Ag2PO4 [Fddd] was studied in r2SCAN, where its ρ equals 5.75 g/cm3. Pb6HgCl12 [R-3] was studied in r2SCAN+rVV10, where its n(Pb 6s) per atom summed over filled states equals 2.0, its VBM-referenced center of mass of the occupied Pb 6s partial DOS equals -6.87 eV, its n(Pb 6p) per atom summed over filled states equals 1.2, its n(Hg 5d) per atom summed over filled states equals 10, its VBM-referenced center of mass of the occupied Hg 5d partial DOS equals -3.82 eV and its n(Cl 3p) per atom summed over filled states equals 5.5. Within r2SCAN, Ni2InGa [P6_3/mmc] is found to have a principal EFG component Vzz at the Ni site of -1.95 ×10²¹ V/m², a Ni quadrupolar asymmetry parameter ηQ of 0.00, a magnitude of the Ni quadrupole coupling constant of 7.66 MHz, a highest-frequency Ni NQR line of 3.83 MHz, a principal EFG component Vzz at the In site of -5.47 ×10²¹ V/m² and an In quadrupolar asymmetry parameter ηQ of 0.00. Within r2SCAN, Ca2MgGa3 [Cm] is found to have an ε2^inter(3 eV) of 14 and an ε2^inter(5 eV) of 4.8.